rVV10 gives Zr3SSe5 (P3m1, No. 156) (biaxially strained by -1% in the (0001) plane) (remark: without LO-TO splitting) a top optical phonon of 303 cm⁻¹.
MACE-MPA-0 (machine-learned potential) predicts that PtNi2Al (I-4m2, No. 119) (remark: without LO-TO splitting) has a top optical phonon of 287 cm⁻¹.
DFT-PBEsol predicts that Cd4Zn2Se2Te3S (P1, No. 1) (remark: without LO-TO splitting) has a top optical phonon of 283 cm⁻¹.
HSE12s predicts that ordered AlP0.5Sb0.5 (C2/m, No. 12) (remark: without LO-TO splitting) has a top optical phonon of 320 cm⁻¹.
DFT-HSE06 gives SrGe4O9 (C2, No. 5) (remark: without LO-TO splitting) a top optical phonon of 909 cm⁻¹.
DFT-r2SCAN predicts that MgMoN2 (P63mc, No. 186) (remark: without LO-TO splitting) has a top optical phonon of 877 cm⁻¹.
HSE06+D3 predicts that AlFBrI (R3m, No. 160) (remark: without LO-TO splitting) has a top optical phonon of 383 cm⁻¹.
PET-OMat-S+D3(BJ) (machine-learned potential) predicts that AuCd2AlS4 (I-42m, No. 121) (remark: without LO-TO splitting) has a top optical phonon of 427 cm⁻¹.